Simulation summary

With r²SCAN, we obtain for Ag2CdSiS4 in I-42m a hole effective mass (harmonic mean over directions) of 0.973 m₀.

With rev-vdW-DF2, we obtain for MgGa2Te3Se in P1 a hole effective mass (harmonic mean over directions) of 0.311 m₀.